formula; symmetry; theory; density of states N(E) averaged over approximately EF ± 0.2 eV [states/eV per atom]
orthorhombic NiSc₃C₄; Immm; LDA; 0.268